formula  system  theory  remark  result
SiO$_2$ (amorphous, OH surface density 4.1/nm²)  etch step (*O)3SiF + CH3F(g) → (*O)2SiF2 + *OCH3 (CH3F breaking the Si-O back bond), 1.45 nm² slab cell, reaction at the Si with starting bonds of 1.58 Å to F and 1.60, 1.61 and 1.63 Å to O, of which the 1.63 Å one is cleaved  rev-vdW-DF2//r2SCAN+rVV10  r2SCAN+rVV10 missed its lab check on barriers; one patch of a glass that a learned potential made; one site of one small amorphous model; the reference surface relaxed to a lower form; the surface is metastable, as it has a lower form  activation barrier (from the adsorbed state) 2.36 eV; transition-state energy (relative to the separated reactants) 2.00 eV; reverse barrier 3.41 eV; overall barrier (largest rise from any state to a later one) 2.36 eV
clean Si(001)-2×1, strained by −1.5% in its plane  reaction Al (second layer) + Si (top layer) → Al (top layer) + Si (second layer) (direct exchange between the top two layers; the two bonded atoms swap places directly, with no adatom or vacancy to help), 2.29 nm² cell  rev-vdW-DF2//r2SCAN+rVV10  not checked against measurements; the reference surface relaxed to a lower form  activation barrier 1.09 eV; reverse barrier 1.48 eV
β-phase Si$_3$N$_4$(0001) with surface group densities of 6.0 nm⁻² (NH$_2$) and 6.0 nm⁻² (NH)  reaction N-H* + ZnEt2 → N-ZnEt* + C2H6 (first ligand exchange), 1.50 nm² surface cell  ωB97M-V//r2SCAN+rVV10  r2SCAN+rVV10 missed its lab check on barriers  activation barrier (from the adsorbed state) 1.46 eV; transition-state energy (relative to the separated reactants) 0.70 eV; reverse barrier (from the adsorbed products) 1.93 eV; overall barrier (largest rise from any state to a later one, desorption included) 1.46 eV
Cu$_2$O(100) with 5.6 bridging OH/nm² (model of native copper oxide)  reaction O-H* + HfCp(OMe)3 → O-Hf(OMe)3* + CpH (HfCp(OMe)3 = (cyclopentadienyl)trimethoxohafnium), 1.43 nm² supercell  HSE06-D3(BJ)//r2SCAN+rVV10  r2SCAN+rVV10 missed its lab check on barriers  activation barrier (from the adsorbed state) 0.93 eV; transition-state energy (relative to the separated reactants) -0.39 eV
amorphous Ta$_2$O$_5$ with 4.7 OH per 100 Å² of surface  reaction C5H13O2Si* + H* → C3H8 + C2H6O2Si* at a full inhibitor layer of trimethoxy(propyl)silane (bound by Si(nPr)(OMe)3 + H* → SiC5H13O2* + CH4O; 1.6 per nm²), 1.27 nm² supercell  ωB97M-V//r2SCAN+rVV10  r2SCAN+rVV10 missed its lab check on layers' densities and losses; one patch of a glass that a learned potential made; the slab has a lower form  activation barrier 2.07 eV; reaction energy (to the separated products) 0.52 eV
otherwise hydrogen-covered silicon (110) surface  reaction SiH3CH3(g) → SiH3* + CH3* (dissociative adsorption) at two top atoms that surface each other across a trough (bare Si and bare Si), 1.25 nm² surface cell  HSE06-D3(BJ)//r2SCAN+rVV10  r2SCAN+rVV10 missed its lab check on barriers  activation barrier (from the adsorbed state) 0.55 eV; transition-state energy (relative to the separated reactants) 0.20 eV; reverse barrier 2.59 eV; overall barrier (largest rise from any state to a later one) 0.55 eV
aminated m-HfO$_2$(001) with 3.8 bridging NH$_2$ and 3.8 bridging OH per nm²  etch step *Hf + *OH + HF(g) → *Hf-F + H2O(g) (HF turning OH into H2O), 1.06 nm² surface cell  ωB97M-V//r2SCAN+rVV10  not checked against measurements; the surface is metastable, as it has a lower form  activation barrier (from the adsorbed state) 0.13 eV; transition-state energy (relative to the separated reactants) -0.25 eV
fluorinated α-Al2O3(0001), with 15.3 F per nm²  ligand transfer F* + BCl3 → Cl* + BFCl2, which hands Cl to a top Al atom (originally bonded to 3 O and 3 F), 1.37 nm² cell  rev-vdW-DF2//r2SCAN+rVV10  r2SCAN+rVV10 missed its lab check on barriers; a surface atom is also pulled from its site  activation barrier (from the adsorbed state) 2.61 eV; transition-state energy (relative to the separated reactants) 2.35 eV; reverse barrier (from the adsorbed products) 0.75 eV; overall barrier (largest rise from any state to a later one, desorption included) 2.61 eV
H-covered Ge(110)  reaction GeCl2(g) + H* → GeHCl2* (insertion in a surface bond) at a surface Ge atom, 1.36 nm² cell  HSE06-D3(BJ)//r2SCAN+rVV10  not checked against measurements  activation barrier (from the adsorbed state) 1.21 eV; transition-state energy (relative to the separated reactants) 0.47 eV; reverse barrier 1.74 eV
otherwise H-covered Si(001)-2×1, with its top two layers of Ge  reaction Cl* + H* → HCl(g) (recombinative desorption) at the two atoms of one dimer (Ge-Cl and Ge-H), 2.36 nm² surface cell  HSE06-D3(BJ)//r2SCAN+rVV10  r2SCAN+rVV10 missed its lab check on barriers  activation barrier 1.82 eV; reverse barrier (from the adsorbed products) 0.06 eV; overall barrier (largest rise from any state to a later one, desorption included) 2.10 eV
Cu (111), bare  reaction benzotriazole → C6H5N3* (with its ring open), 0.88 nm² supercell  optB88-vdW//r2SCAN+rVV10  r2SCAN+rVV10 missed its lab check on barriers  activation barrier (from the adsorbed state) 1.05 eV; transition-state energy (relative to the separated reactants) 0.18 eV
GaN(10$\bar{1}$0) surface with every top-layer Ga capped by one NH$_2$ and every top-layer N capped by one H  reaction N-H* + Hf(NMe2)4 → N-Hf(NMe2)3* + HNMe2 (first ligand exchange), 0.99 nm² surface cell  ωB97M-V//r2SCAN+rVV10  r2SCAN+rVV10 missed its lab check on barriers  activation barrier (from the adsorbed state) 0.68 eV; transition-state energy (relative to the separated reactants) -0.61 eV; reverse barrier (from the adsorbed products) 0.71 eV; overall barrier (largest rise from any state to a later one, desorption included) 0.68 eV
clean Si(001)-2×1  reaction PH3(g) → PH2* + H* (dissociative adsorption; PH2 goes to the Si atom and H to the Ga atom) at the two atoms of one dimer (bare Si and bare Ga), 2.36 nm² cell  rev-vdW-DF2//r2SCAN+rVV10  r2SCAN+rVV10 missed its lab check on barriers; the adsorbed state is at another site  activation barrier (from the adsorbed state) 1.08 eV
H-passivated InN(0001)  reaction GaH(g) + H* → GaH2* (insertion in a surface bond) at a surface In atom, H coverage of 3/4 monolayer, surface supercell of 1.30 nm²  RPBE//r2SCAN+rVV10  not checked against measurements  activation barrier (from the adsorbed state) 1.04 eV; transition-state energy (relative to the separated reactants) -0.70 eV; reverse barrier -0.06 eV; overall barrier (largest rise from any state to a later one) 1.10 eV
bare (001) surface of monoclinic ZrO$_2$  etch step HCl(g) → Cl (on 2 Zr) + H (on 1 O) (HCl splitting its H-Cl bond, starting over Zr and O), 1.07 nm² surface cell  r2SCAN+rVV10  not checked against measurements; no saddle was found; the surface is metastable, as it has a lower form  activation barrier (from the start of the path) 0.00 eV
β-ZrF4(100)  ligand transfer F* + AlCl3 → Cl* + AlFCl2, which hands Cl to a top Zr atom (originally bonded to 6 F), 1.54 nm² cell  RPBE//r2SCAN+rVV10  r2SCAN+rVV10 missed its lab check on barriers; a higher saddle may lie on the way; a lower path may exist  activation barrier (from the adsorbed state) 0.09 eV; transition-state energy (relative to the separated reactants) 0.14 eV; reverse barrier (from the adsorbed products) 0.10 eV; overall barrier (largest rise from any state to a later one, desorption included) 0.17 eV
4H-polytype SiC(000$\bar{1}$) otherwise covered by H  reaction SiHCl(g) → SiHCl* (addition to dangling bonds; the Si atom bridges the two sites) at two neighbouring top atoms (bare C and bare C), 0.98 nm² surface cell  r2SCAN+rVV10  this method missed its lab check on barriers; a spin crossing wasn't calculated; the saddle may be that of another motion  activation barrier (from the adsorbed state) 0.04 eV; transition-state energy (relative to the separated reactants) -3.16 eV; reverse barrier 1.65 eV
amorphous WO3 with 4.1 OH per nm² (a model of tungsten's native oxide)  reaction O-H* + RuCpEt(CO)2 → O-Ru(C5H5)(CO)2* + C2H6 (RuCpEt(CO)2 = dicarbonyl(cyclopentadienyl)(ethyl)ruthenium), 1.46 nm² cell  r2SCAN+rVV10  this method missed its lab check on barriers; a lower path may exist; one patch of a glass that a learned potential made  activation barrier (from the adsorbed state) 0.77 eV; transition-state energy (relative to the separated reactants) -0.05 eV
clean Si$_{0.75}$Ge$_{0.25}$(001)-(2×1), coherently strained to the Si lattice constant (−1.0%)  reaction PH3(g) → PH2* + H* (dissociative adsorption) at the two atoms of one dimer (bare Ge and bare Ge), 2.36 nm² surface cell  HSE06-D3(BJ)//r2SCAN+rVV10  r2SCAN+rVV10 missed its lab check on barriers; one random arrangement of the alloy; the adsorbed state is at another site  activation barrier (from the adsorbed state) 1.24 eV
H-covered AlN(000-1)  reaction Ga(CH3)3(g) + H* → Ga(CH3)2* + CH4(g) (exchange with a surface group; the molecule's C atom bonds to the surface group's H atom, and the rest of the molecule stays on the surface) at a surface N atom, H on three top atoms in four, 1.00 nm² cell  r2SCAN+rVV10  not checked against measurements  activation barrier (from the adsorbed state) 1.43 eV; transition-state energy (relative to the separated reactants) -0.29 eV; reverse barrier (from the adsorbed products) 0.64 eV
bare Mo(110)  reaction W(CO)5* → W(CO)4* + CO* (further dissociation; following W(CO)6 → W(CO)5* + CO*; the grafted W is bonded to four Mo of the surface), 1.12 nm² cell  rev-vdW-DF2//r2SCAN+rVV10  not checked against measurements; the products lie above the transition state  activation barrier (from an intermediate) 0.45 eV; overall barrier (largest rise from any state to a later one) 0.49 eV
adsorbate-free Ge(001)-(2×1)  reaction AsH3(g) → AsH2* + H* (dissociative adsorption; AsH2 goes to the Ge atom and H to the Sn atom) at the two atoms of one dimer (bare Ge and bare Sn), 2.56 nm² surface cell  HSE06-D3(BJ)//r2SCAN+rVV10  r2SCAN+rVV10 missed its lab check on barriers  activation barrier (from the adsorbed state) 1.04 eV; transition-state energy (relative to the separated reactants) 0.02 eV; reverse barrier 1.51 eV
Ti(0001) bearing 0.8 terrace F per nm²  etch step *Ti + *F → TiF(g) (the Ti is an adatom, and takes F from the terrace), 1.19 nm² surface cell  r2SCAN+rVV10  not checked against measurements; a higher saddle may lie on the way; r2SCAN+rVV10's magnetism here may be an artefact  activation barrier 0.39 eV; reverse barrier (from the adsorbed products) 0.07 eV
amorphous TiO2 with 4.1 OH per nm²  reaction O-H* + MoO2(acac)2 → O-MoO2(acac)* + Hacac (MoO2(acac)2 = bis(acetylacetonato)dioxomolybdenum), 1.46 nm² cell  optB88-vdW//r2SCAN+rVV10  r2SCAN+rVV10 missed its lab check on barriers; a lower path may exist; a lower, reacted state exists; one patch of a glass that a learned potential made; the saddle may be that of another motion  activation barrier (from the adsorbed state) 0.84 eV